Formula	Symmetry	Case	Functional	Remark	Result
Pb3S2Se	P-1	Se_S^× (site 3 of 3), 36-atom cell, from the pure elements	PBEsol	-	formation energy E_f 0.06 eV
Pt2GeSi	-	film, in (001) orientation,, about 7 Å thick (on the ordered crystal's own axes), with Pb for the outermost Ge	optB88-vdW	-	vacuum work function 4.54 eV
HfTi2NbN4	C2/m	-	PBEsol	-	unit-cell edge length a 10.13 angstrom; lattice constant b 3.051 angstrom; lattice constant c 5.340 angstrom; ρ 8.645 g/cm³; mean distance to the closest neighbouring atom 2.117 angstrom; angle β between the conventional lattice vectors a and c 100.2 °
indium monosulfide (InS)	P-6m2	two-dimensional (2D) nanosheet, 3 layers	PBE+D3(BJ)	-	cleavage energy E_cl 0.30 J/m2
InAlO3	C2/m	Al_In^×, 30-atom cell	HSE06@PBE	-	theoretical largest energy gap near the Fermi level 3.933 eV; theoretical occupied-unoccupied gap 3.933 eV
Co	Fm-3m	Ni substituting for Co, 1 in 27	PBE	-	DOS near E_F (about ±0.4 eV) 1.112 states/eV per atom; spin polarisation in the vicinity of the Fermi level -65.84 %; total spin moment m_s of the cell 43.13 Bohr magnetons; largest local magnetic moment (spin contribution) 1.648 Bohr magnetons
PbSnSTe(11-20) slab	R3m	8.6 Å film	SevenNet-l3i5 (machine-learned potential)	-	surface formation energy 0.15 J/m2
marcasite-type chromium diantimonide	-	Si_Sb, 1 in 16	PBE	not the ground state	energy of substitution 0.63 eV